Relaxed structures from a DFT study of these cases:
- Rh in place of one Ti atom 1.0 Å below the Si-terminated C49-TiSi2(021) surface; axes a < c < b
- Rh in place of one Ti atom 1.3 Å below the Si-terminated C49-TiSi2(021) surface; axes a < c < b
- Rh in place of one Ti atom 4.2 Å below the Si-terminated C49-TiSi2(021) surface; axes a < c < b
- Rh in place of one Ti atom 4.5 Å below the Si-terminated C49-TiSi2(021) surface; axes a < c < b

They can include metastable forms, forms that only their symmetry keeps from distorting, and reference structures, such as a clean host or a free molecule. Many lattices were held, and may come from another functional. Learned potentials proposed many of the starting structures, and made any amorphous part.

A slab (1 Rh, 48 Si and 23 Ti atoms), relaxed in rev-vdW-DF2 with the first 24 atoms held:
72
Lattice="9.3262 0 0 -3.2944 8.7249 0 0 0 25.3" pbc="T T F"
Si 5.663 0.383 5.5
Si 7.674 3.291 5.5
Si 0.358 6.2 5.5
Si 3.088 2.163 5.871
Si 5.099 5.072 5.871
Si -2.217 7.98 5.871
Ti 8.273 0.728 6.526
Ti 0.958 3.636 6.526
Ti 2.968 6.545 6.526
Ti 5.544 2.615 6.798
Ti -1.771 5.523 6.798
Ti 0.239 8.431 6.798
Si 1.403 1.179 7.454
Si 3.414 4.087 7.454
Si 5.425 6.996 7.454
Si 6.144 0.051 7.824
Si 8.154 2.959 7.824
Si 0.839 5.868 7.824
Si 4.296 1.328 8.66
Si 6.307 4.237 8.66
Si -1.009 7.145 8.66
Si 9.037 0.2 9.031
Si 1.721 3.109 9.031
Si 3.732 6.017 9.031
Ti 6.914 1.671 9.702
Ti -0.401 4.576 9.706
Ti 1.606 7.483 9.702
Ti 2.172 0.646 10.014
Ti 4.184 3.557 10.014
Ti 6.198 6.461 10.005
Si 0.055 2.12 10.632
Si 2.057 5.016 10.632
Si 4.067 7.934 10.625
Si 4.768 1.002 10.98
Si 6.789 3.91 10.988
Si -0.533 6.81 10.988
Si 2.944 2.263 11.882
Si 4.962 5.173 11.873
Si -2.36 8.072 11.873
Si 7.68 1.161 12.212
Si 0.359 4.05 12.23
Si 2.353 6.946 12.212
Ti 5.541 2.628 12.836
Ti 0.226 8.43 12.836
Ti -1.76 5.515 12.857
Ti 4.83 7.407 13.113
Ti 0.795 1.584 13.168
Ti 2.82 4.513 13.168
Si 5.947 0.187 13.664
Si 8.013 3.064 13.83
Si 0.69 5.963 13.83
Si 3.49 1.885 14.226
Si 5.494 4.823 14.216
Si -1.845 7.698 14.216
Si 8.91 0.231 15.044
Si 1.618 3.18 15.017
Si 3.658 6.124 15.044
Si 6.274 2.165 15.415
Si 0.917 7.907 15.415
Si -1.02 5.003 15.538
Rh 3.283 8.476 15.897
Ti 2.124 0.648 16.002
Ti 4.166 3.6 16.002
Ti 6.144 6.498 16.035
Ti -0.524 2.484 16.313
Ti 1.513 5.429 16.313
Si 4.631 1.097 16.953
Si 6.687 3.927 17.043
Si -0.586 6.899 17.043
Si 1.85 3.019 17.337
Si 3.847 6.325 17.4
Si 5.495 8.709 17.4

A slab (1 Rh, 48 Si and 23 Ti atoms), relaxed in rev-vdW-DF2 with the first 24 atoms held:
72
Lattice="9.3262 0 0 -3.2944 8.7249 0 0 0 25.3" pbc="T T F"
Si 5.663 0.383 5.5
Si 7.674 3.291 5.5
Si 0.358 6.2 5.5
Si 3.088 2.163 5.871
Si 5.099 5.072 5.871
Si -2.217 7.98 5.871
Ti 8.273 0.728 6.526
Ti 0.958 3.636 6.526
Ti 2.968 6.545 6.526
Ti 5.544 2.615 6.798
Ti -1.771 5.523 6.798
Ti 0.239 8.431 6.798
Si 1.403 1.179 7.454
Si 3.414 4.087 7.454
Si 5.425 6.996 7.454
Si 6.144 0.051 7.824
Si 8.154 2.959 7.824
Si 0.839 5.868 7.824
Si 4.296 1.328 8.66
Si 6.307 4.237 8.66
Si -1.009 7.145 8.66
Si 9.037 0.2 9.031
Si 1.721 3.109 9.031
Si 3.732 6.017 9.031
Ti 6.916 1.667 9.708
Ti -0.4 4.574 9.697
Ti 1.611 7.482 9.707
Ti 2.175 0.647 10.004
Ti 4.184 3.554 10.004
Ti 6.198 6.461 10.004
Si 0.047 2.116 10.638
Si 2.058 5.025 10.638
Si 4.069 7.933 10.63
Si 4.775 0.997 10.985
Si 6.792 3.905 10.991
Si -0.527 6.808 10.991
Si 2.952 2.257 11.875
Si 4.965 5.168 11.868
Si -2.355 8.071 11.868
Si 7.668 1.143 12.226
Si 0.347 4.058 12.224
Si 2.366 6.964 12.226
Ti 5.541 2.605 12.841
Ti -1.777 5.527 12.84
Ti 0.247 8.438 12.841
Ti 0.808 1.586 13.147
Ti 2.823 4.5 13.147
Ti 4.821 7.413 13.166
Si 5.98 0.164 13.823
Si 7.986 3.074 13.824
Si 0.671 5.983 13.824
Si 3.482 1.891 14.216
Si 5.445 4.772 14.195
Si -1.814 7.763 14.192
Si 8.929 0.3 15.022
Si 1.606 3.187 15.011
Si 3.599 6.082 15.021
Si 6.271 2.118 15.484
Si -0.966 4.966 15.475
Si 0.961 7.927 15.484
Rh 6.352 6.358 15.738
Ti 2.132 0.73 16.045
Ti 4.09 3.562 16.045
Ti -0.559 2.542 16.272
Ti 1.446 5.44 16.271
Ti 3.525 8.308 16.263
Si 4.703 1.048 17.021
Si 6.576 4.03 17.034
Si -0.72 6.965 17.034
Si 1.794 3.057 17.334
Si 4.188 5.926 17.315
Si 5.988 8.532 17.316

A slab (1 Rh, 48 Si and 23 Ti atoms), relaxed in rev-vdW-DF2 with the first 24 atoms held:
72
Lattice="9.3262 0 0 -3.2944 8.7249 0 0 0 25.3" pbc="T T F"
Si 5.663 0.383 5.5
Si 7.674 3.291 5.5
Si 0.358 6.2 5.5
Si 3.088 2.163 5.871
Si 5.099 5.072 5.871
Si -2.217 7.98 5.871
Ti 8.273 0.728 6.526
Ti 0.958 3.636 6.526
Ti 2.968 6.545 6.526
Ti 5.544 2.615 6.798
Ti -1.771 5.523 6.798
Ti 0.239 8.431 6.798
Si 1.403 1.179 7.454
Si 3.414 4.087 7.454
Si 5.425 6.996 7.454
Si 6.144 0.051 7.824
Si 8.154 2.959 7.824
Si 0.839 5.868 7.824
Si 4.296 1.328 8.66
Si 6.307 4.237 8.66
Si -1.009 7.145 8.66
Si 9.037 0.2 9.031
Si 1.721 3.109 9.031
Si 3.732 6.017 9.031
Ti 6.916 1.668 9.706
Ti -0.413 4.584 9.697
Ti 1.609 7.483 9.706
Ti 2.166 0.645 10.018
Ti 4.183 3.562 10.018
Ti 6.197 6.462 10.004
Si 0.053 2.123 10.633
Si 2.054 5.017 10.633
Si 4.04 7.953 10.559
Si 4.778 0.996 10.985
Si 6.768 3.913 10.987
Si -0.544 6.827 10.987
Si 2.957 2.254 11.863
Si 4.959 5.186 11.923
Si -2.372 8.071 11.923
Si 7.672 1.194 12.203
Si 0.341 4.062 12.218
Si 2.319 6.943 12.203
Ti 5.552 2.595 12.846
Ti -1.786 5.533 12.849
Ti 0.26 8.431 12.847
Rh 4.674 7.514 12.911
Ti 0.829 1.633 13.138
Ti 2.787 4.465 13.138
Si 7.995 3.074 13.825
Si 0.675 5.977 13.825
Si 5.983 0.162 13.855
Si 3.47 1.9 14.206
Si 5.563 4.726 14.271
Si -1.729 7.667 14.271
Si 8.918 0.213 14.916
Si 3.678 6.124 14.915
Si 1.615 3.182 15.01
Si 6.275 2.112 15.524
Si -1.018 5.002 15.486
Si 0.969 7.926 15.524
Ti 2.099 0.705 16.008
Ti 4.102 3.604 16.008
Ti 6.142 6.5 16.002
Ti -0.543 2.495 16.237
Ti 1.495 5.443 16.237
Ti 3.454 8.359 16.326
Si 6.675 4.003 17.04
Si -0.66 6.883 17.039
Si 4.673 1.069 17.064
Si 9.152 0.137 17.267
Si 1.832 3.031 17.335
Si 3.832 5.932 17.267

A slab (1 Rh, 48 Si and 23 Ti atoms), relaxed in rev-vdW-DF2 with the first 24 atoms held:
72
Lattice="9.3262 0 0 -3.2944 8.7249 0 0 0 25.3" pbc="T T F"
Si 5.663 0.383 5.5
Si 7.674 3.291 5.5
Si 0.358 6.2 5.5
Si 3.088 2.163 5.871
Si 5.099 5.072 5.871
Si -2.217 7.98 5.871
Ti 8.273 0.728 6.526
Ti 0.958 3.636 6.526
Ti 2.968 6.545 6.526
Ti 5.544 2.615 6.798
Ti -1.771 5.523 6.798
Ti 0.239 8.431 6.798
Si 1.403 1.179 7.454
Si 3.414 4.087 7.454
Si 5.425 6.996 7.454
Si 6.144 0.051 7.824
Si 8.154 2.959 7.824
Si 0.839 5.868 7.824
Si 4.296 1.328 8.66
Si 6.307 4.237 8.66
Si -1.009 7.145 8.66
Si 9.037 0.2 9.031
Si 1.721 3.109 9.031
Si 3.732 6.017 9.031
Ti 6.893 1.675 9.699
Ti -0.415 4.592 9.699
Ti 1.616 7.479 9.687
Ti 2.17 0.649 10.01
Ti 4.178 3.555 10.003
Ti 6.193 6.469 10.004
Si 0.03 2.128 10.616
Si 2.041 5.025 10.619
Si 4.062 7.949 10.619
Si 4.751 0.977 11.015
Si 6.778 3.91 10.984
Si -0.521 6.841 11.013
Si 2.925 2.274 11.859
Si 4.956 5.17 11.872
Si -2.376 8.093 11.86
Si 7.652 1.161 12.209
Si 0.333 4.064 12.208
Si 2.428 6.917 12.199
Ti 5.537 2.646 12.844
Ti -1.803 5.518 12.845
Rh 0.49 8.248 12.914
Ti 0.795 1.6 13.128
Ti 2.806 4.507 13.131
Ti 4.817 7.417 13.131
Si 6.026 0.187 13.823
Si 7.986 3.075 13.805
Si 0.672 5.924 13.825
Si 3.46 1.835 14.178
Si 5.488 4.802 14.215
Si -1.776 7.746 14.181
Si 8.934 0.269 14.986
Si 1.62 3.181 14.987
Si 3.627 6.089 14.985
Si 6.262 2.133 15.477
Si -1.068 5.021 15.481
Si 0.965 7.929 15.525
Ti 4.104 3.598 15.989
Ti 6.126 6.522 15.989
Ti 2.068 0.719 16.058
Ti 3.456 8.341 16.25
Ti -0.549 2.527 16.257
Ti 1.46 5.453 16.252
Si 4.661 1.091 17.013
Si 6.66 3.989 17.044
Si -0.659 6.887 17.015
Si 9.116 0.122 17.306
Si 1.821 3.06 17.306
Si 3.835 5.946 17.306
